First-principles data

La2CI2 in P-3m1 | r2SCAN+D4 | net magnetic moment 0.0 μB/atom
antiperovskite Ca3BiN in Pm-3m | DFT (r2SCAN) | net magnetic moment 0.0 μB/atom
ZrCuGa2 in P4/mmm | DFT (r2SCAN) | net magnetic moment 0.0 μB/atom
AuInTe2 in I-42d | r2SCAN+rVV10 | net magnetic moment 0.0 μB/atom